1. zinc hafnium tin oxide (Zn3HfSnO7) (space group No. 107): PBEsol heat of formation -1.53 eV atom⁻¹
2. manganese iron indium oxide (Mn6FeInO2) (space group No. 225): SevenNet-0 (machine-learned potential) average volume per atom 16.7 Å^3/atom
3. Sn4Si3Ge (space group P3m1), -1.5% biaxial strain in the (0001) plane: GFN1-xTB (tight binding) average volume per atom 27.1 Å^3/atom
4. C6H4F4Br2As2 (space group No. 2): rVV10 bulk elastic modulus 11 GPa
5. Cu4Al (space group P213), +2% biaxial strain in the (110) plane: r²SCAN (remark: doubtful) density of states within about 0.4 eV of the Fermi energy 0.287 states/eV per atom
6. intermetallic Cr2MoAu12 (space group No. 87): PET-OMat-S (machine-learned potential) heat of formation 0.07 eV atom⁻¹
7. sodium holmium oxide (NaHoO2) (space group No. 166): PBEsol crystal density 6.745 g/cm³, average nearest-neighbor distance ⟨dNN⟩ 2.329 angstrom, unit-cell parameter a 3.374 angstrom, c lattice constant 16.47 angstrom, ⟨dNN⟩ (O site, 6-fold coordination) 2.389 angstrom
8. Hg4SSe2Te (space group No. 121): PBEsol total-energy difference E − E(ordered P-4m2) 1.028 meV per atom
9. intermetallic Sc5Ag4Sn (space group No. 123): MACE-MPA-0 (machine-learned potential) elastic stiffness c44 38.63 GPa, isotropic Poisson ratio (VRH) 0.332, polycrystalline longitudinal sound velocity 3.949 km s⁻¹, transverse elastic wave velocity in the polycrystal 1.983 km s⁻¹, Debye temperature from elastic constants 240.6 K
10. InAl5P2As4 (space group P3m1), -1.5% biaxial strain in the (0001) plane, other dimensions held: r2SCAN+D3(BJ) optical absorption threshold at 10 per micron 3.127 eV, 589 nm reflectivity 27.99 %, real refractive index (589 nm) 3.246, k (589 nm) 0.056, real refractive index (193 nm) 1.581, k (193 nm) 2.867
11. NaAlSe2 (space group I-42d): HSE06 calculated Eg (direct) 3.698 eV, directionally averaged hole effective mass (harmonic mean) 0.618 m_e
12. In7N2PAs4 (space group No. 44): PBEsol+D3(BJ) (remark: doubtful: it includes the strain energy of another functional's geometry) heat of formation -0.03 eV atom⁻¹